hydroxylated (101) face of α-cristobalite (SiO<sub>2</sub>) bearing 4.9 Q³ silanols per nm², etch step (*O)3SiH + HF(g) → (*O)3SiF + H2(g) (HF replacing H), 1.63 nm² supercell
functional: r²SCAN+rVV10
remark: this method missed its lab check on barriers
activation energy from the adsorbed state: 1.72 eV
TS energy relative to isolated reactants: 1.03 eV
activation energy of the reverse reaction starting from the adsorbed products: 2.56 eV

Nb<sub>5</sub>Pd<sub>4</sub>P<sub>4</sub> in I4/m, at the r2SCAN equilibrium geometry
functional: r²SCAN + spin-orbit coupling + Boltzmann transport with a constant relaxation time
remark: the same calculation in r2SCAN missed its lab check on Hall coefficients for a constant mean free path
initial slope dρ_H/dB of the ordinary Hall resistivity for B ∥ a at 295 K (negative if electron-like): 0.512 ×10⁻¹⁰ m³/C
ordinary Hall resistivity per unit field ρ<sub>H</sub>/B at 295 K for weak B along c (negative for electron-like conduction): 9.89 ×10⁻¹⁰ m³/C
295 K ordinary Hall coeff. (low field, avg. over directions, − for electrons, + for holes): 3.64 ×10⁻¹⁰ m³/C

amorphous In-Ga-Zn oxide (In:Ga:Zn = 1:1:2), O atom (neighbours Ga at 1.87 Å (which has 4 O), Zn at 1.91 Å (4 O), Ga at 2.01 Å (5 O); 3.15 Å from the defect) at an O vacancy (charge +1; the missing O was bonded to 1 In and 2 Zn; nearest metals Zn at 1.7 Å, Zn at 2.2 Å, In at 2.2 Å, Zn at 2.8 Å and In at 3.2 Å)
functional: HSE06 on r²SCAN geometries
remark: not checked against measurements; a learned potential made the glass; it may ionize in a larger cell; this form is never the stable one in HSE06
¹⁷O Fermi contact term: -32.1 MHz
smallest-magnitude principal value of the ¹⁷O hyperfine tensor: -27.7 MHz
¹⁷O hyperfine principal value (intermediate in magnitude): -27.9 MHz
¹⁷O HFC tensor principal value of greatest magnitude: -40.7 MHz

gas-phase reaction CH3CH(OH)CH2NCH2 → CH3CHCHNCH2 + H2O
functional: ωB97M(2)//PBE0-D3(BJ)
remark: not checked against measurements
reaction enthalpy at 298 K: 43.6 kJ/mol

cubic BAs in F-43m, interstitial Mo
functional: r²SCAN with HSE06 band edges
remark: a lower state may be missing
0–0 transition energy for electron capture starting from charge state +1: 1.26 eV
lattice relaxation energy for electron capture by the +1 charge state: 0.11 eV
⟨ħω⟩ (e⁻ capture, initial q = +1): 46 meV
lower limit on the Huang–Rhys factor for electron capture by a center of charge +1: 2.4
classical NMP barrier (e⁻ capture, initial charge state +1): 2.98 eV
emission FWHM at 300 K for electron capture in charge state +1: 0.20 eV

acac_ad + HCOOH_ad → Hacac_ad + HCOO_ad on the (0001) surface of Ru, Hacac: acetylacetone (enol), acac: acetylacetonate
functional: rev-vdW-DF2
remark: not checked against measurements
ΔE of reaction with adsorbates at infinite separation: -0.49 eV

aqueous Al(OH)F(H<sub>2</sub>O)-OAl(OH)<sub>2</sub>(H<sub>2</sub>O) + F⁻ reaction (Al–O cleavage, Al<sub>2</sub>O<sub>3</sub> cluster model), 3 additional explicit waters, etchant concentration 1 mol/L, via initial coordination of the entering group to the metal
functional: ωB97M-V/SMD//B3LYP-D4
remark: this method missed its lab check; includes the metal's uptake of water; the metal may hold too few waters; forms with a further bridge, which can be much lower, were left out
electronic complexation energy (reactant complex minus separated reactants): -86.8 kJ/mol
ΔE<sub>el</sub>(separated reactants → TS1, Al–F formation + H transfer): -71.5 kJ/mol
E<sub>el</sub>(intermediate) − E<sub>el</sub>(separated reactants) with the bond intact and a new non-H2O ligand on the metal: -127.8 kJ/mol
ΔE<sub>elec</sub> of the Al–O bond-breaking transition state TS2 vs. separated reactants: -92.7 kJ/mol
E<sub>el</sub>(product complex) − E<sub>el</sub>(separated reactants): -112.9 kJ/mol

reaction chain-C6* → 2 CCC* on Si-terminated MnP-type RhSi(011) (axes b < a < c), chain-C6: a chain of bare carbon atoms
functional: optB88-vdW//rev-vdW-DF2
remark: the same calculation in rev-vdW-DF2 missed its lab check
transition-state energy relative to the adsorbed reactant: 1.37 eV

rhombohedral LiNbO<sub>3</sub> in R3c, In<sub>Nb</sub> center
functional: DD-RSH-CAM
remark: a charge may not be stable; the carriers may be the host's own
(4+/3+) transition level above the valence band: 1.85 eV
(4+/3+) transition level below the conduction band: 4.44 eV

the gas-phase dissociative electron attachment e⁻ + SiCl3(OCH2CF3) → SiCl3 + OCH2CF3⁻
functional: B2GP-PLYP-D3(BJ)//ωB97X-D3(BJ)
remark: not checked against measurements
reaction threshold energy from thermochemistry at 0 K: 2.53 eV

Si(111), with one F on each top Si atom, etch step (*Si)3Si• + CF3I(g) → (*Si)3SiI + CF3(g) (the dangling bond taking I from CF3I), 1.15 nm² cell
functional: r²SCAN+rVV10
remark: this method missed its lab check on barriers; no saddle was found; semilocal DFT tends to lower or remove radicals' barriers; the barrier from the intact adsorbed state is unknown
activation barrier relative to the initial state: 0.00 eV
overall barrier height with desorption, max(E<sub>j</sub> − E<sub>i</sub>) for state j after state i: 0.18 eV

vacancy-compensated Ca-doped Pca2₁ Hf<sub>0.5</sub>Zr<sub>0.5</sub>O<sub>2</sub>, Ca on 3.12% of cation sites and vacancies on 1.56% of O sites, (111) film, biaxial strain ε = 0%, one quasi-random cation arrangement in a Zr<sub>16</sub>Hf<sub>15</sub>CaO<sub>63</sub> cell
functional: r²SCAN+rVV10
cell volume divided by the number of cation sites: 33.69 Å³
average polar distortion amplitude per anion, measured from the fluorite positions: 0.274 angstrom
average in-plane stress (positive = tensile, negative = compressive): 0.2 GPa

hexagonal wurtzite Al<sub>0.75</sub>Sc<sub>0.25</sub>N with a cation-site Zn fraction of 4.17% and an anion-site O fraction of 4.17%, fully relaxed Al<sub>34</sub>Sc<sub>12</sub>Zn<sub>2</sub>N<sub>46</sub>O<sub>2</sub> supercell, one special quasi-random structure
functional: r²SCAN+rVV10
remark: this method missed its lab check
high-frequency dielectric constant perpendicular to the c axis: 4.79
electronic dielectric constant along [0001]: 4.99

reaction Rh(CH2CHCCH2)(Cp)* → Rh(Cp)* + CH2CHCCH2* on Rh(111)
functional: harmonic transition-state theory on r²SCAN+rVV10//rev-vdW-DF2
remark: the same calculation in rev-vdW-DF2 missed its lab check on barriers; the slab's lower magnetic state isn't used
log₁₀ of the forward rate constant k<sub>f</sub> (s⁻¹) at 200 °C: 11.9
log₁₀ of the forward rate constant k<sub>f</sub> (s⁻¹) at 300 °C: 12.1
log₁₀ of the forward rate constant k<sub>f</sub> (s⁻¹) at 400 °C: 12.2
log10(k<sub>rev</sub>/s⁻¹) at 300 °C, per site at unit coverages: 11.3

Sb-substituted m-phase ZrO<sub>2</sub> (P21/c) with a Sb cation fraction of 12.5% and a compensating O-vacancy fraction of 3.12%, fully relaxed Zr<sub>28</sub>Sb<sub>4</sub>O<sub>62</sub> supercell, one special quasi-random structure
functional: r²SCAN
remark: not checked against measurements
shortest edge length of the pseudo-cubic unit cell: 5.195 angstrom
middle pseudocubic lattice parameter: 5.202 angstrom
largest of the three pseudocubic cell lengths: 5.419 angstrom

SiC in F-43m, Tl_Si at the (111) intrinsic stacking fault, charge state -1
functional: r²SCAN (VASP)
thallium Bader net charge at the nearest site to the fault plane: 0.8 e
closest thallium–carbon contact at the position nearest the plane of the fault: 2.158 angstrom
distance of the Tl atom from its nominal position when occupying the site nearest the fault plane: 0.04 angstrom
Bader charge on Tl in the bulk-like region far from the fault: 0.8 e
d<sub>min</sub>(Tl–C) far from the fault: 2.163 angstrom
off-center displacement of Tl far from the fault: 0.00 angstrom

clean InN(10-10) surface, reaction Mg(C5H5)2(g) → MgC5H5* + C5H5* (dissociative adsorption; MgC5H5 goes to the N atom and C5H5 to the In atom) at two bonded surface atoms (bare In and bare N), surface cell area 1.61 nm²
functional: transition-state theory on rev-vdW-DF2//r²SCAN+rVV10
remark: r2SCAN+rVV10 missed its lab check on barriers; a higher saddle may lie on the way; the saddle covers only a later part of the step; the saddle may be that of another motion
log₁₀ of the first-order rate constant for crossing the barrier from an intermediate, in s⁻¹, at 400 °C: 7.3
log₁₀ of the first-order rate constant for crossing the barrier from an intermediate, in s⁻¹, at 550 °C: 8.3
log₁₀ of the first-order rate constant for crossing the barrier from an intermediate, in s⁻¹, at 700 °C: 9.1

oxygen–indium neutral-atom pair in isolation, lowest-lying electronic state obtained
functional: scalar-relativistic r²SCAN
energy of the highest occupied orbital at an internuclear distance of 0.2 Å: -5.09 eV
energy of the highest occupied orbital at an internuclear distance of 0.25 Å: -4.60 eV
energy of the highest occupied orbital at an internuclear distance of 0.3 Å: -4.46 eV
energy of the highest occupied orbital at an internuclear distance of 0.35 Å: -4.20 eV
energy of the highest occupied orbital at an internuclear distance of 0.4 Å: -3.40 eV
energy of the highest occupied orbital at an internuclear distance of 0.45 Å: -2.64 eV

TiSi2 in Cmcm, W on Si's site, the 4c Si site whose nearest neighbor is Si at 2.51 Å
functional: RPBE + defect scattering theory
remark: not checked against measurements
average residual resistivity per at.% over crystal directions, dilute limit: 94.6 μΩ cm per at.%

Ti(NH)I(ads) → TiNI(ads) + H(ads) on TiN(100) with mixed N/Ti termination
functional: harmonic transition-state theory on RPBE//rev-vdW-DF2
remark: the barrier may be too low, as DFT didn't follow the whole path
log₁₀ of the forward rate constant k<sub>f</sub> (s⁻¹) at 200 °C: 3.1
log₁₀ of the forward rate constant k<sub>f</sub> (s⁻¹) at 300 °C: 4.8
log₁₀ of the forward rate constant k<sub>f</sub> (s⁻¹) at 400 °C: 5.9
log10(k<sub>rev</sub>/s⁻¹) at 300 °C, per site at unit coverages: 11.4

rocksalt YS in Fm-3m, at the r2SCAN equilibrium geometry
functional: r²SCAN + spin-orbit coupling
Fermi velocity averaged over the Fermi surface: 9.69 ×10⁵ m/s

one Cd atom on a free-standing trigonal-prismatic (1H) WSe<sub>2</sub> monolayer missing one Se atom from its upper face
functional: r²SCAN+rVV10
remark: this method missed its lab check
binding strength at the deepest site, measured from the isolated atom (positive if bound): 0.41 eV
E<sub>TS</sub> − E<sub>free</sub> atom for penetration through the sheet: 4.84 eV
most favorable site energy measured from bulk cadmium: 0.92 eV
E<sub>TS</sub> for penetration vs. bulk Cd: 6.16 eV
energy of the lowest-energy site referenced to the adatom on the pristine sheet: -0.19 eV
energy relative to an adatom on the pristine sheet at the transition state for passing through: 5.06 eV

aqueous HF/acetic acid etch step that breaks the Si-O bond of the SiO<sub>2</sub> model cluster SiF<sub>3</sub>-OSi(OH)<sub>3</sub>, 3 more waters included explicitly, 1 mol dm⁻³ etchant with its components already associated, proceeds associatively
functional: ωB97M-V/SMD//B3LYP-D4
remark: this method missed its lab check; the change with temperature is unreliable
effective activation Gibbs energy at 80 °C (maximum rise above the lowest preceding minimum, reactants included): 37.3 kJ/mol
lg(k/s⁻¹) per bond from Eyring theory at 80 °C and c(preassociated etchant) = 1 mol/L: 7.4

the gas-phase dissociative electron attachment e⁻ + HfH2Cl2 → HfH2Cl⁻ + Cl
functional: CCSD(T)//ωB97X-D3(BJ)
remark: not checked against measurements
reaction threshold energy from thermochemistry at 0 K: 4.62 eV

gas-phase ligand exchange Mo(CH2CHCH2)Cp(CO)2 + Zn(C2H5)2 → Mo(C2H5)Cp(CO)2 + Zn(CH2CHCH2)(C2H5)
functional: transition-state theory with Eckart tunneling on r²SCAN-D4//ωB97X-D3(BJ)
remark: not checked against measurements
log₁₀[k<sub>∞</sub>(100 °C)/(cm³ molec⁻¹ s⁻¹)]: -32.3
log₁₀[k<sub>∞</sub>(200 °C)/(cm³ molec⁻¹ s⁻¹)]: -29.0
log₁₀[k<sub>∞</sub>(300 °C)/(cm³ molec⁻¹ s⁻¹)]: -26.8
log₁₀[k<sub>∞</sub>(400 °C)/(cm³ molec⁻¹ s⁻¹)]: -25.2

the gas-phase dissociation B(NHMe)3 → B(NHMe)2 + NHMe
functional: r²SCAN-D4//ωB97X-D3(BJ)
remark: not checked against measurements
BDE at 0 K: 4.68 eV

indium gallium oxide (amorphous, 3 In per 1 Ga), O atom (bonded to 2 In and 1 Ga at 1.86 to 2.14 Å), pristine, quenched model 3
functional: r²SCAN
remark: such values missed their lab check; a learned potential made the glass
¹⁷O quadrupolar coupling constant C_Q: 5.41 MHz
quadrupole asymmetry parameter η: 0.24

amorphous In-Ga-Zn oxide (In:Ga:Zn = 10:1:1), O atom (bonded to 3 In; 3.22 Å from the defect) at an O vacancy holding one H (charge -1; as H on metal; the missing O was bonded to 2 In and 1 Ga; nearest metals Ga at 2.0 Å, In at 2.7 Å, In at 3.0 Å, In at 3.1 Å and In at 3.4 Å)
functional: r²SCAN
remark: such values missed their lab check; a learned potential made the glass; it may ionize in a larger cell; metals trap two of the electrons, and in HSE06 such forms are almost never as stable as charge +1; includes a lasting rearrangement of the glass
¹⁷O quadrupolar coupling constant C_Q: 3.97 MHz
quadrupole asymmetry parameter η: 0.76

amorphous InGaZnO4, H atom (neighbours In at 1.80 Å (which has 5 O), In at 2.25 Å (5 O), In at 2.35 Å (5 O); nearest O at 2.28 and 2.45 Å) at an O vacancy holding one H (charge -1; as H on metal; the missing O was bonded to 3 In and 1 Ga; nearest metals Ga at 1.5 Å, Zn at 1.9 Å, Ga at 2.2 Å, Zn at 3.2 Å and Ga at 3.3 Å)
functional: LAK on r²SCAN geometries
remark: such values missed their lab check, which had only other elements; a learned potential made the glass; metals trap two of the electrons, and in HSE06 such forms are almost never as stable as charge +1
²H QCC (C_Q): 0.043 MHz
quadrupole asymmetry parameter η: 0.13

amorphous Si<sub>3</sub>N<sub>4</sub> (NH<sub>2</sub>: 4.3 nm⁻², NH: 4.3 nm⁻²), reacted HCl (split into Cl (with no bond to the surface) and H (on N)), at a coverage of 0.86/nm²
functional: r²SCAN on r²SCAN+rVV10 geometries
remark: one small patch, and a learned potential made the glass; the surface is metastable, as it has a lower form; other products may be lower
ΔVL on adsorption with respect to the adsorbate-free substrate: 1.18 eV

adsorbate-free Co(0001), Si atom (in C6H18N3Si; bonded to 3 N, and to 3 Co of the surface) of reacted SiH(NMe2)3 (split into C6H18N3Si (on Co) and H (on Co)), at a coverage of 1.19/nm²
functional: r²SCAN ΔSCF on r²SCAN+rVV10 geometries
remark: its lab check passed, but had no case like this; other products may be lower
silicon 2p3/2 electron binding energy below the Fermi level after calibration against a single experimental peak: 100.61 eV

hydroxylated monoclinic ZrO2(-111), with 4.5 bridging OH per nm², reaction O-[C4H12NSi]* + Zr(NMe2)4 → O-Zr(NMe2)3* + [C4H12NSi]NMe2* (Zr(NMe2)4 = tetrakis(dimethylamido)zirconium) at a full inhibitor layer of bis(dimethylamino)dimethylsilane (bound by SiMe2(NMe2)2 + H* → SiC4H12N* + C2H7N; 2.3 per nm²), less one molecule per cell,, 1.33 nm² cell, gas at 10 Pa
functional: transition-state theory on ωB97M-V//r²SCAN+rVV10
remark: not checked against measurements; an unconfirmed saddle; with estimated vibrations
log10[k(250 °C)/s⁻¹] for the adsorbed precursor state reacting: -26.5